Simulation summary

Au5Cu in P4/mmm / PBEsol / average DOS within approximately ±0.2 eV of the Fermi level 0.308 states/eV per atom / direction-averaged ω_p 8.473 eV / Drude plasma frequency for light polarized in the basal plane 8.559 eV / unscreened plasma frequency along c 8.299 eV / orientation-averaged ρλ product 8.655 10⁻¹⁶ Ω m² / basal-plane ρλ 8.398 10⁻¹⁶ Ω m²
BaNiZn in P63/mmc / PBEsol / average DOS within approximately ±0.2 eV of the Fermi level 0.509 states/eV per atom / direction-averaged ω_p 3.829 eV / Drude plasma frequency for light polarized in the basal plane 3.936 eV / unscreened plasma frequency along c 3.606 eV / orientation-averaged ρλ product 18.00 10⁻¹⁶ Ω m² / basal-plane ρλ 17.59 10⁻¹⁶ Ω m²
ScHfZnGa in P4mm / PBEsol / average DOS within approximately ±0.2 eV of the Fermi level 0.355 states/eV per atom / Fermi velocity averaged over the Fermi surface 2.749 10⁵ m/s / isotropic shear modulus μ (Hill approximation) 42.52 GPa / Young's modulus (Voigt–Reuss–Hill average) 112.3 GPa / elastic tensor component C11 126.5 GPa / elastic tensor component C12 92.45 GPa
Ag3NiAl4 in P4/mmm / PBEsol / average DOS within approximately ±0.2 eV of the Fermi level 0.333 states/eV per atom / elastic tensor component C11 151.1 GPa / elastic tensor component C12 114.1 GPa / elastic tensor component C13 97.27 GPa / elastic tensor component C33 124.0 GPa / elastic tensor component C44 -7.21 GPa